Computed values

Re2Mo3S7Te3 (space group Cm, monoclinic), nanosheet, 1-layer
functional: r²SCAN+D3(BJ)
average nearest-neighbor distance: 2.437 Å
height difference Δz between the highest and lowest atoms: 3.699 Å
lattice constant a: 3.216 Å
cell length b: 28.85 Å

NiO (space group R-3m, rhombohedral), tellurium replacing nickel (Te_{Ni}), sublattice concentration 1/14
functional: GGA-PBEsol
lattice constant a: 3.003 Å
c-axis length: 7.043 Å
average nearest-neighbor distance at the 6-coordinate dopant site: 2.404 Å
ΔV_atom/V_atom: 4.872 %

Mo3WNb2 (space group Cmmm, orthorhombic)
functional: GGA-PBEsol
Debye temperature (elastic): 405.9 K

Re2Hf13Te10 (space group C2/m, monoclinic), middle pair
functional: r²SCAN+rVV10
shortest Re–Re distance: 3.666 Å

Ba3SrCa2Pd3Ag3 (space group C2)
functional: GGA-PBEsol
electronic density of states near the Fermi level (within about 0.4 eV): 0.503 states/eV per atom
modulus of rigidity (Hill average): 16.06 GPa
isotropic Young's modulus in the Voigt–Reuss–Hill (VRH) scheme: 41.88 GPa
maximum zone-centre phonon frequency ω_max of the modelled cell: 163.3 cm^-1
mixing energy relative to BaSrPdAg and BaCaPdAg in the Amm2 structure: 1.070 meV/atom
Hill-averaged Poisson ratio: 0.304

LaSF(11-20) slab (space group P-6m2, hexagonal), slab thickness = 16.4 Å
functional: HSE12s
VBM depth below vacuum: 5.76 eV

MnCu4In (space group P63mc), neutral Mn-on-In antisite, 36-atom cell
functional: HSE
electronic density of states near the Fermi level (within about 0.4 eV): 0.248 states/eV per atom
spin polarization near the Fermi level: 7.17 %
total spin magnetic moment of the cell: 30.86 μB
maximum site-projected spin moment: 4.505 μB

BaH2At (space group Cm, monoclinic), tellurium replacing astatine (Te_{At}) (22-fold site), sublattice concentration 1/8
functional: optB86b-vdW
calculated widest DOS gap near the Fermi level EF: 2.365 eV
calculated energy gap between occupied and unoccupied states: 0.000 eV